DFT results

the reaction Mo(CH2CHCH2)4* + O* → Mo(CH2CHCH2)3(CH2CHCH)* + OH* on Mo(110) by harmonic transition-state theory on optB88-vdW//rev-vdW-DF2 (remark: the same calculation in rev-vdW-DF2 missed its lab check on barriers) -> log10 of the forward reaction rate per site in s⁻¹ at unit coverages and 200 °C -1.4, log10 of the forward reaction rate per site in s⁻¹ at unit coverages and 300 °C 0.9, log10 of the forward reaction rate per site in s⁻¹ at unit coverages and 400 °C 2.6, log10 of the reverse rate constant in s⁻¹ at 300 °C, per site at unit coverages -24.6
reduced-density amorphous InGaZnO4 (ρ = 5.53 g cm⁻³), O atom (bonded to 1 Ga and 2 Zn; 2.51 Å from the defect) at interstitial H (charge -1; as H on metal; nearest metals Zn at 1.8 Å, In at 1.9 Å, Zn at 2.5 Å, Ga at 2.8 Å and In at 3.1 Å) by r2SCAN (remark: not checked against measurements; a learned potential made the glass; usually not the lowest form at this charge; without the cell's charged background, about 0.2 eV higher per unit of positive charge; with the core hole its sign may differ) -> initial-state O 1s core-level binding energy shift relative to the O average in the defect-free film -0.54 eV, ΔE_B(O 1s, initial state) with respect to the same site in the defect-free cell -0.48 eV
monoclinic HfO2 (P21/c), Li on Hf's site, net spin 2 μB at charge +1 and 1 μB at charge 0 by r2SCAN (remark: the same atoms are lower as another defect; one charge would lose its carrier to a band; such energies were too low in their lab check) -> vertical PL energy, conduction band electron captured by the defect at q = +1 3.60 eV
alpha-quartz silicon(IV) oxide (P3221), point defect Fe_i, charge +2, spin 2, about C1 symmetry, nucleus: O with 2 Si at 1.64 to 1.66 Å, 2.46 Å from the atom with the most spin by HSE06 -> p-orbital spin population in the atom's PAW sphere 0.018 electrons
monoclinic (P21/c) HfO2 with Te on 12.5% of the cation sites, stress-free, one quasi-random Hf28Te4O64 cell by LDA (remark: not checked against measurements) -> calculated energy gap (counting any defect levels) 2.99 eV
bare Ru(0001), intact adsorbed pyridine, coverage 0.99 per nm² by r2SCAN on r2SCAN+rVV10 geometries -> Φ_(surface+adsorbate) 4.22 eV
mixed H/Br-terminated Si(100)-(2×1), made from the one-H-per-dimer-atom surface by replacing 3.4 H per nm² with Br, reaction H(surface) + HBr(g) → Br(surface) + H2(g), surface unit cell of 1.18 nm² by RPBE//r2SCAN+rVV10 (remark: r2SCAN+rVV10 missed its lab check on metals) -> avg. reaction energy, zero to current coverage -0.68 eV, incremental reaction energy, averaged from 1.7 per nm² up to this coverage -0.67 eV
hydroxylated α-Al2O3(0001), with 15.3 bridging OH per nm², band of the O-H stretch of weakly hydrogen-bonded OH bonded to two Al (2 modes per cell) at the reacting site after the step O-H* + O-MoF5* → (O)2MoF4* + HF (earlier: MoF6 binds at O-H and loses F as HF), 1.4 nm² cell by r2SCAN+rVV10 (remark: such values missed their lab check in r2SCAN+rVV10; the product may have lower forms) -> intensity-weighted harmonic frequency ΣI_iω_i/ΣI_i 3795 cm-1, harmonic wavenumber after deuteration (H → D) 2762 cm-1